Simulation summary

Q: What does G0W0@ωB97X-D3(BJ)//ωB97X-D3(BJ) give for gaseous SiH2(OtBu) (name: (tert-butoxo)dihydridosilicon) (remark: not checked against measurements)?
A: The binding energy of occupied level 13 counted down from the HOMO, degenerate levels counted once is 15.7 eV, the binding energy of occupied level 14 counted down from the HOMO, degenerate levels counted once is 16.1 eV, the binding energy of occupied level 15 counted down from the HOMO, degenerate levels counted once is 17.1 eV, the binding energy of occupied level 16 counted down from the HOMO, degenerate levels counted once is 19.5 eV, the binding energy of occupied level 17 counted down from the HOMO, degenerate levels counted once is 22.7 eV and the binding energy of occupied level 18 counted down from the HOMO, degenerate levels counted once is 25.3 eV.

Q: What does G0W0@ωB97X-D3(BJ)//ωB97X-D3(BJ) give for gaseous Ge(hmds)(OH) (name: (bis(trimethylsilyl)amido)(hydroxo)germanium)?
A: The binding energy of occupied level 13 counted down from the HOMO, degenerate levels counted once is 14.2 eV, the binding energy of occupied level 14 counted down from the HOMO, degenerate levels counted once is 14.4 eV, the binding energy of occupied level 15 counted down from the HOMO, degenerate levels counted once is 14.4 eV, the binding energy of occupied level 16 counted down from the HOMO, degenerate levels counted once is 14.9 eV, the binding energy of occupied level 17 counted down from the HOMO, degenerate levels counted once is 15.4 eV and the binding energy of occupied level 18 counted down from the HOMO, degenerate levels counted once is 16.3 eV.

Q: What does G0W0@ωB97X-D3(BJ)//ωB97X-D3(BJ) give for gaseous RuCl2(CO)3 (name: tricarbonyldichlororuthenium) (remark: not checked against measurements)?
A: The binding energy of occupied level 13 counted down from the HOMO, degenerate levels counted once is 36.4 eV.

Q: What does G0W0@ωB97X-D3(BJ)//ωB97X-D3(BJ) give for gaseous ReBr4 (name: rhenium tetrabromide) (remark: not checked against measurements)?
A: The binding energy of occupied level 13 counted down from the HOMO, degenerate levels counted once is 13.0 eV, the binding energy of occupied level 14 counted down from the HOMO, degenerate levels counted once is 13.3 eV, the binding energy of occupied level 15 counted down from the HOMO, degenerate levels counted once is 13.4 eV, the binding energy of occupied level 16 counted down from the HOMO, degenerate levels counted once is 13.8 eV, the binding energy of occupied level 17 counted down from the HOMO, degenerate levels counted once is 14.2 eV and the binding energy of occupied level 18 counted down from the HOMO, degenerate levels counted once is 24.3 eV.

Q: What does G0W0@ωB97X-D3(BJ)//ωB97X-D3(BJ) give for gaseous SiCl2(SMe) (name: dichloro(methanethiolato)silicon) (remark: not checked against measurements)?
A: The binding energy of occupied level 13 counted down from the HOMO, degenerate levels counted once is 16.8 eV, the binding energy of occupied level 14 counted down from the HOMO, degenerate levels counted once is 17.2 eV, the binding energy of occupied level 15 counted down from the HOMO, degenerate levels counted once is 21.2 eV, the binding energy of occupied level 16 counted down from the HOMO, degenerate levels counted once is 24.7 eV, the binding energy of occupied level 17 counted down from the HOMO, degenerate levels counted once is 25.3 eV and the binding energy of occupied level 18 counted down from the HOMO, degenerate levels counted once is 26.0 eV.

Task: estimate the G0W0@ωB97X-D3(BJ)//ωB97X-D3(BJ) result for gaseous Zr(CH2tBu)Cl3 (name: trichloro(neopentyl)zirconium) (remark: not checked against measurements).
Answer: binding energy of occupied level 13 counted down from the HOMO, degenerate levels counted once 18.1 eV, binding energy of occupied level 14 counted down from the HOMO, degenerate levels counted once 21.7 eV, binding energy of occupied level 15 counted down from the HOMO, degenerate levels counted once 22.6 eV, binding energy of occupied level 16 counted down from the HOMO, degenerate levels counted once 24.4 eV, binding energy of occupied level 17 counted down from the HOMO, degenerate levels counted once 26.0 eV and binding energy of occupied level 18 counted down from the HOMO, degenerate levels counted once 38.2 eV

Q: What does G0W0@ωB97X-D3(BJ)//ωB97X-D3(BJ) give for gaseous AlCl(NHtBu) (name: (tert-butylamido)chloroaluminium) (remark: not checked against measurements)?
A: The binding energy of occupied level 13 counted down from the HOMO, degenerate levels counted once is 15.6 eV, the binding energy of occupied level 14 counted down from the HOMO, degenerate levels counted once is 15.9 eV, the binding energy of occupied level 15 counted down from the HOMO, degenerate levels counted once is 16.3 eV, the binding energy of occupied level 16 counted down from the HOMO, degenerate levels counted once is 18.6 eV, the binding energy of occupied level 17 counted down from the HOMO, degenerate levels counted once is 22.6 eV and the binding energy of occupied level 18 counted down from the HOMO, degenerate levels counted once is 24.2 eV.

Task: estimate the G0W0@ωB97X-D3(BJ)//ωB97X-D3(BJ) result for gaseous In(MeCp)Me (name: methyl(methylcyclopentadienyl)indium) (remark: not checked against measurements).
Answer: binding energy of occupied level 13 counted down from the HOMO, degenerate levels counted once 14.5 eV, binding energy of occupied level 14 counted down from the HOMO, degenerate levels counted once 16.4 eV, binding energy of occupied level 15 counted down from the HOMO, degenerate levels counted once 17.3 eV, binding energy of occupied level 16 counted down from the HOMO, degenerate levels counted once 17.7 eV, binding energy of occupied level 17 counted down from the HOMO, degenerate levels counted once 21.0 eV and binding energy of occupied level 18 counted down from the HOMO, degenerate levels counted once 21.3 eV